First-principles data

Formula; Space group; System; Functional; Substitution energy [eV]
Co3Zn2Ge2; R-3m; Pd substituting for Co (11-fold site), 1 in 12; r2SCAN+rVV10; -0.57